Computed values

nevskite (BiSe) (space group P-3m1), substitutional Si impurity at the Bi site (SiBi) (site 2 of 3), 5.56% Si-doped | rev-vdW-DF2 (remark: doubtful) | net spin magnetic moment per cell 0.497 Bohr magnetons | maximum site-projected spin moment 0.031 Bohr magnetons
monoclinic In2Ge2O7, substitutional Cu impurity at the Ge site (CuGe), 1 of 6 replaced | r²SCAN+rVV10 | net spin magnetic moment per cell 1 Bohr magnetons | maximum site-projected spin moment 0.386 Bohr magnetons
R-phase BiFeO3, substitutional Pd impurity at the Fe site (PdFe), 1 of 6 replaced | BEEF-vdW | net spin magnetic moment per cell 3.994 Bohr magnetons | maximum site-projected spin moment 3.708 Bohr magnetons
chalcopyrite MgSiAs2 (space group I-42d), Cl substituting for As, 3.12% Cl | LDA (remark: doubtful: the moment doesn't fit the electron count, so bands are partly filled on this k-mesh) | net spin magnetic moment per cell 1.747 Bohr magnetons | maximum site-projected spin moment 0.173 Bohr magnetons